First-principles data

N at the Σ5 (210)[001] symmetric tilt grain boundary in fcc Ir, substituting for Ir 1.0 Å from the boundary plane, one solute atom per 0.83 nm² | r²SCAN (remark: this method missed its lab check; the solute relaxes over 1 Å off that site) | E_seg vs. interstitial solute in bulk Ir (E_seg < 0: segregation favored): -0.80 eV
H at the coincidence interface of Ir(111) with N-terminated TiN(111), substituting for Ir 1.5 Å from the interface plane, one solute atom per 1.02 nm², matched at 16:13 surface cells, rotated by 13.9°, TiN strained by 0.8% and 0.8% | r²SCAN (remark: not checked against measurements; an idealized interface, with no sites tried inside the TiN; the solute relaxes over 1 Å off that site) | E_seg vs. interstitial solute in bulk Ir (E_seg < 0: segregation favored): -0.77 eV